At the DFT (r2SCAN) level, a Hf–Si defect pair (HfSi–SiN) in β-silicon nitride (charge state +4, Cs symmetry) (remark: further local modes may be missing) shows a length of the shortest Si–N bond at the defect center of 1.661 angstrom and a total magnetic moment (spin contribution) of 1 μ_B.
At the r²SCAN+rVV10 level, a Si atom (bonded to N and 3 C; one of 2 alike) of intact adsorbed SiMe3(NHSiMe3) on HfO₂(1̄11) (monoclinic, clean surface) (at a coverage of 0.76/nm²) (remark: at best metastable, as a reacted form is lower) shows a Si-N bond distance of 1.79 angstrom, a Si-C bond distance of 1.87 angstrom and a Δz above the uppermost heavy atom of the adsorbate-free surface of 2.3 angstrom.
At the r²SCAN+rVV10 level, a surface Si atom (bonded to N and 2 Si, and to F of the adsorbate; 1.6 Å below the adsorbate-free surface's top heavy atom) beside reacted F2 (split into 2 × F (on Si)) on Si(100)-2×1 surface saturated with H–Si–Si–NH₂ dimers, all oriented the same way within a row (at a coverage of 0.85/nm²) (remark: other products may be lower) shows a Si-N bond distance of 1.70 angstrom, a r(Si-Si) of 2.34 angstrom and a d(Si–F_ads) of 1.62 angstrom.
At the r²SCAN+rVV10 level, a Si atom (in C2H6NSi; bonded to N, and to 3 Ir of the surface) of reacted SiH3(NMe2) (split into C2H6NSi (on Ir) and 3 × H (on Ir)) on clean Ir(111) (at a coverage of 0.98/nm²) (remark: other products may be lower) shows a Si-N bond distance of 1.68 angstrom, a length of the shortest bond from silicon to surface iridium of 2.29 angstrom, a maximum Si–Ir bond distance to the substrate of 2.32 angstrom and a Δz above the uppermost heavy atom of the adsorbate-free surface of 1.8 angstrom.